amorphous In-Ga-Zn-O (In:Ga:Zn = 2:2:1), In atom (neighbours O at 2.10, 2.14, 2.15 and 2.18 Å; H at 1.98 Å; nearest metal Ga at 3.21 Å; 1.98 Å from the defect) at interstitial H (charge -1; as H on metal; nearest metals In at 2.0 Å, Ga at 2.1 Å, In at 2.2 Å, Ga at 2.6 Å and Ga at 3.0 Å) / r²SCAN (remark: not checked against measurements; a learned potential made the glass; usually not the lowest form at this charge; without the cell's charged background, about 0.2 eV higher per unit of positive charge; with the core hole its sign may differ) / initial-state In 1s core-level binding energy shift relative to the In average in the defect-free film 0.00 eV / defect-induced initial-state shift in the In 1s binding energy of the same atom -0.29 eV